crystal, space group, system, theory, remark, surface energy [J m-2]
C1 Ru3 Ta1 (100) surface, "Pm-3m, #221", -, GGA-PBEsol, -, 2.20
Pd2 Si2 Th1 (102) surface, "I4/mmm, #139", -, GGA-PBEsol, -, 1.71
NaCl-type manganese monotelluride (311) surface, -, -, r²SCAN+rVV10, perhaps lowered by a distortion, 0.55
Nb6 Sb1 Sn1 (100) surface, "Pm-3, #200", -, r²SCAN, -, 2.10
Al1 Nb12 Sb2 Si1 (331) surface, "Fm-3, #202", -, GGA-PBEsol, -, 2.23
beryllium telluride (11-20) surface, "P63mc, #186", -, r²SCAN, -, 0.42
Cd2 Mg6 Sr1 (111) surface, "P4/mmm, #123", -, r²SCAN, perhaps lowered by a distortion, 0.71
beryllium dihydride (100) surface, "I-42d, #122", -, r²SCAN, -, 0.40
Ir2 Ni1 W1 (010) surface, "Cmcm, #63", non-spin-polarized, GGA-PBEsol, -, 2.64
La4 O12 Ti3 (10-17) surface, "R-3, #148", -, r²SCAN, -, 1.10
C1 Re3 U1 (221) surface, "Pm-3m, #221", -, r²SCAN, -, 2.89
F6 Mn1 Ni1 (01-12) surface, "R-3, #148", -, r²SCAN+U, -, 0.47